PBE0-D3(BJ)//ωB97X-D3(BJ) predicts that gaseous TeOF2 (name: difluorooxotellurium) (remark: this method's mean absolute error is over its lab check's limit) has an adiabatic electron affinity of 2.13 eV.
DFT-r2SCAN gives an In atom (with a share of the trapped electrons; neighbours O at 2.09, 2.12, 2.19 and 2.25 Å; nearest metal Zn at 3.02 Å; 2.27 Å from the defect) at an O vacancy (charge 0; the missing O was bonded to 2 In and 2 Zn; nearest metals Zn at 2.1 Å, In at 2.3 Å, Zn at 2.3 Å, In at 2.5 Å and Zn at 2.9 Å) in a-In–Ga–Zn–O with cation ratio In:Ga:Zn = 5:1:6 (remark: not checked against measurements; a learned potential made the glass; it may ionize in a larger cell; with the core hole its sign may differ) an initial-state In 1s binding-energy shift (relative to its element's mean in the defect-free film) of 0.53 eV and an initial-state In 1s binding-energy shift (relative to the same atom without the defect) of 0.36 eV.
r²SCAN+rVV10//rev-vdW-DF2 gives HCO on Rh(111) with 3.0 preadsorbed CH2CHCH2 per nm² (1.01 nm² of surface per periodic cell) (remark: the same calculation in rev-vdW-DF2 missed its lab check on clean surfaces; the slab's lower magnetic state isn't used) a formation energy (against CH4(g), H2O(g) and H2(g)) of 1.20 eV.
DFT-r2SCAN predicts that Cu (Fm-3m) (compression ∥ [111], all other σ_ij = 0) (remark: past the first instability in r2SCAN) has a shortest Cu-Cu distance (among the unstrained crystal's neighbours, at the highest stress) of 2.35 Å and a longest Cu-Cu distance (among the unstrained crystal's neighbours, at the highest stress) of 2.75 Å.
optB88-vdW//rev-vdW-DF2 gives the ALD surface step Ti(C2H5)(CH3)Cl2* + H* → Ti(CH3)Cl2* + C2H6* on the Al-terminated γ-TiAl(110) slab (remark: this method puts whole depositions too far uphill) a reaction energy (each species adsorbed separately) of 0.16 eV.
RPBE ΔSCF on r²SCAN+rVV10 geometries predicts that a C atom (in C6H7; bonded to 3 C, and to Ru of the surface) of reacted Pt(MeCp)Me3 (split into C2H6Pt (on Ru), C6H7 (on Ru) and CH3 (on Ru)) on bare Ru(0001) surface (coverage 0.99 × 10¹⁴ cm⁻²) (remark: not checked against measurements; other products may be lower) has a core-level C 1s binding-energy shift (relative to C bonded to 3 C and Pt in gaseous Pt(MeCp)Me3, after adding the adsorbate-free surface's work function) of -1.38 eV.
r²SCAN+rVV10 gives the reaction H* + H* → H2(g) (recombinative desorption) with one atom from each of two neighbouring top atoms that aren't dimerised (SiH-H and SiH-H) on biaxially strained H-covered Si(001)-(2×1), ε = +3.0% (cell cross-section 2.51 nm² parallel to the surface) (remark: this method missed its lab check on barriers; a lower path may exist) an activation barrier of 2.69 eV and a reverse barrier (from the adsorbed products) of 2.43 eV.
B2GP-PLYP-D3(BJ)//ωB97X-D3(BJ) gives gaseous SnH2I2 (name: dihydridodiiodotin) (remark: not checked against measurements; probably a little low, as the bonds to iodine come out too short) a vertical electron affinity of 0.38 eV and an anion vertical detachment energy of 2.75 eV.